First-principles data

B₄C in Cm, point defect Naᵢ / DFT-HSE06 / distance from the Na atom to its nearest neighbour, C (charge +1) 1.92 Å